[harmonic transition-state theory on optB88-vdW//rev-vdW-DF2] reaction Rh(CH2CHCHCH2)(Cp)* → Rh(Cp)* + CH2CHCHCH2* on Rh(111) (remark: the same calculation in rev-vdW-DF2 missed its lab check on barriers; an adsorbate's ring lies on the surface, and has nearly left its metal; DFT didn't follow the whole path): log10(k_f/s⁻¹) at 200 °C = 7.2, log10(k_f/s⁻¹) at 300 °C = 8.2, log10(k_f/s⁻¹) at 400 °C = 8.9